DFT results

compound & space group & system & functional & volume [Å³/atom] \\
\hline
TiCaSrO$_4$ & I4mm, No. 107 & -1% biaxial strain parallel to (001) & SevenNet-0 (machine-learned potential) & 13.2 \\